Calculated properties

- polar Pca2_1 Hf0.5Zr0.5O2(001) slab between two RhAl(110) electrodes held at the same potential, 8 cation planes thick, ordered alloy, CsCl-type RhAl strained to fit the film, abrupt single-domain model, polarization counted from cubic fluorite, polarized from bottom to top, with one O moved from the film's outermost layer into the electrode at the top interface, one per 79 Å², neutral cell: r2SCAN+rVV10 (remark: not checked against measurements; an electrode reconstructed; the defect is spread over several sites) number of electrons that the defect gives the bottom electrode's own atoms (Bader) -0.09, number of electrons that the defect gives the top electrode's own atoms (Bader) -0.61, Bader charge of the moved O -1.48 e, depth of the moved O past the electrode's first metal plane 1.17 Å